Rb3CsOBr2 (Immm, #71) / MACE-MPA-0 (machine-learned potential) / Debye temperature from elastic wave velocities 137.7 K